r²SCAN predicts that ScNiIn5 in P4/mmm has a spectral width of the hyperbolic regime of 0.00 eV and a mean imaginary dielectric constant ε₂ due to interband transitions at wavelengths of 800 to 2500 nm of 34. r²SCAN predicts that CaYCu3 in Cmcm has a spectral width of the hyperbolic regime of 0.00 eV and a mean imaginary dielectric constant ε₂ due to interband transitions at wavelengths of 800 to 2500 nm of 41. r²SCAN gives Sr2Cu2In in Immm a spectral width of the hyperbolic regime of 0.00 eV and a mean imaginary dielectric constant ε₂ due to interband transitions at wavelengths of 800 to 2500 nm of 43. r²SCAN predicts that ScAu2Zn in P4/mmm has a spectral width of the hyperbolic regime of 0.00 eV and a mean imaginary dielectric constant ε₂ due to interband transitions at wavelengths of 800 to 2500 nm of 35.